Simulation summary

| compound | space group | case | functional | remark | result |
|---|---|---|---|---|---|
| (0001) surface of α-quartz SiO₂ with 9.7 geminal silanols per nm², after 6.3 OH/nm² have been substituted by F | - | one impact of a neutral 50 eV Ar atom, incident along the normal, on a line that passes 0.42 Å from F at the top and 1.70 Å from H 0.1 Å below the top, slab at 0 K, depths below the host's highest atom, negative above it | r²SCAN molecular dynamics | the total energy wasn't well conserved; one trajectory, not a mean | rise in potential energy 0.8 fs into the simulation -0.01 eV; rise in potential energy 5 fs into the simulation 0.13 eV; rise in potential energy 9.2 fs into the simulation 1.91 eV; rise in potential energy 13.5 fs into the simulation 11.74 eV; rise in potential energy 16.2 fs into the simulation 17.69 eV; rise in potential energy 20.2 fs into the simulation 16.01 eV |
| o-HfO₂ | Pca2₁ | H-Mg pair (Hᵢ–Mg_Hf), charge -1, C1 symmetry, local vibrational mode: the highest of 2, mainly a stretch of O-H | r2SCAN | - | harmonic frequency shift on replacing the defect's hydrogen with deuterium -995.6 cm-1; H/D wavenumber ratio in the harmonic approximation on deuteration of the defect 1.376; ¹⁶O → ¹⁸O isotope shift of the harmonic frequency for an O atom 0.97 Å from the defect H atom -11.3 cm-1 |
| reaction Si₃H₈* → SiH₃SiH₂SiH₂* + H* on Ni/Si-terminated NiSi(111) with 1.9 dmap (1-dimethylamino-2-propoxide) per nm² preadsorbed | - | 1.54 nm² cell, dmap: 1-dimethylamino-2-propoxide | r²SCAN+rVV10//rev-vdW-DF2 | not checked against measurements; an adsorbed state may be short-lived; it may split as it lands; the layer rearranges into a lower form than its reference; the layer has a lower arrangement that the search missed | ΔE_rxn (species adsorbed separately) -1.42 eV |
| short-circuited metal/insulator/metal stack of monoclinic P21/c Hf₀.₅Zr₀.₅O₂(001) with N-terminated TiN(111) contacts on both sides | - | 8 cation planes thick, ordered alloy, clamped to the polar phase's lattice, twofold axis a along the polar phase's long axis, rock-salt TiN strained to fit the film, abrupt single-domain model, at the wider of its two interfaces | r²SCAN+rVV10 | not checked against measurements; an electrode reconstructed; the film reconstructed here | surface density of contacts between the film's Hf and the electrode's Ti 5.0 per nm²; minimum Hf(film)–Ti(electrode) interatomic distance d_min 3.01 Å; average Hf(film)–Ti(electrode) bond length 3.28 Å; surface density of contacts between the film's Zr and the electrode's Ti 2.5 per nm²; minimum Zr(film)–Ti(electrode) interatomic distance d_min 3.54 Å; average Zr(film)–Ti(electrode) bond length 3.58 Å |
| HfO₂ on SiO₂/Si(001) | - | O atom (bonded to 1 Si at 1.61 Å and 2 Hf at 2.15 to 2.32 Å; 3.3 Å from the defect's centre; 0.4 Å into the amorphous HfO2 from the SiO2/HfO2 interface nearest the channel's lower face) at Si on Hf's site (charge 0; 1.9 Å into the amorphous HfO2 from the SiO2/HfO2 interface nearest the channel's lower face) in a stack | r²SCAN ΔSCF on HSE06 geometries | atoms' shifts narrowly missed their lab check; one small model of the interface; includes a wider rearrangement of the stack; includes this model's interface dipole | O 1s CLS vs. the average BE in the interior of the defect-free a-SiO₂ layer atop the channel -1.02 eV |
| reaction tmm* → CH2CCH2* + CH2* on Al-terminated NiAl(100) | - | tmm: trimethylenemethane | optB88-vdW//rev-vdW-DF2 | the same calculation in rev-vdW-DF2 missed its lab check | transition-state energy relative to the adsorbed reactant 2.00 eV |
| amorphous SiBCN with 8 at.% H (Si₂₈B₂₄N₅₄C₈H₁₀ model) | - | reaction B-C + CH3OH → B-OCH3 + H-C of one molecule with one B-C bond, at one 1.55 Å bond picked as typical, with the attacked B bonded to 2 N and 1 C, and the leaving C to 2 B and 2 Si at angles of 99°, 111° and 118° to the bond | transition-state theory on r²SCAN+rVV10 | not checked against measurements; the glass is a bond-switching model; this glass's gap and easiest reactions may be those of defects; no tunnelling or back reaction | log10 rate coefficient (s⁻¹, molecule already at the bond, 400 °C) -5.5; base-10 logarithm of the per-bond reaction rate in s⁻¹ under equilibrium with the gas phase (p = 1 bar, T = 400 °C) -8.7; log10 rate coefficient (s⁻¹, molecule already at the bond, 900 °C) 2.0; base-10 logarithm of the per-bond reaction rate in s⁻¹ under equilibrium with the gas phase (p = 1 bar, T = 900 °C) -3.3 |
| HfI₃(ads) on HfN(100) with Hf/N termination | - | - | rev-vdW-DF2 | - | nearest-neighbour Hf_ads–N_surf distance 2.12 Å; minimum Hf-Hf bond length between adsorbate and surface 3.11 Å; nearest-neighbour I_ads–Hf_surf distance 2.97 Å; maximum Hf–I bond distance in the adsorbate 2.94 Å |
| Cr adatom on freestanding 1H-MoS₂ (monolayer, ε = 6% biaxial tension) with one S vacancy on each side, nearest to each other | - | where it lands, in a periodic sheet of 79 atoms | HSE06+rVV10 on r²SCAN+rVV10 geometries | - | energy of the highest occupied state referenced to the atom-side vacuum level -5.90 eV; energy of the lowest unoccupied state referenced to the atom-side vacuum level -5.32 eV |
| OH-terminated m-ZrO₂(001) (7.5 bridging OH nm⁻²) | - | C atom (in C5H7O2; bonded to H and 2 C) of reacted acetylacetone (enol) (split into C5H7O2 (on Zr) and H (on O)), coverage 0.93 per nm² | PBEsol ΔSCF on r²SCAN+rVV10 geometries | its lab check passed, but had no case like this; other products may be lower | BE(C 1s) relative to E_vac of the surface prior to adsorption (single-line experimental calibration) 289.02 eV |
| MoP | P6̄m2 | Cl interstitial defect (Clᵢ), most stable site, Cl next to 3 Mo and 6 P, Cl taken from Cl2 gas | r²SCAN+rVV10 on rescaled r²SCAN geometries | not checked against measurements | solution energy without ZPE correction 6.29 eV; dissolution energy with r2SCAN zero-point correction 6.35 eV |
| amorphous In-Ga-Zn oxide (In:Ga:Zn = 2:3:1) | - | Ga atom (bonded to 4 O; 3.32 Å from the defect) at interstitial H (charge +1; as a hydroxyl; nearest metals Ga at 2.5 Å, Zn at 2.6 Å, Zn at 2.8 Å, In at 2.9 Å and In at 2.9 Å) | LAK on r²SCAN geometries | such values missed their lab check; a learned potential made the glass | C_Q (e²qQ/h) of ⁷¹Ga -1.5 MHz |